Simulation summary

gaseous MoCl5(py)⁻ (triplet, anion of: pentachloro(pyridine)molybdenum) was studied in PBE0-D3(BJ)//ωB97X-D3(BJ) (remark: the singlet is spin-contaminated, so the true gap is probably about twice this), where its electronic energy of the singlet relative to the triplet equals 0.36 eV.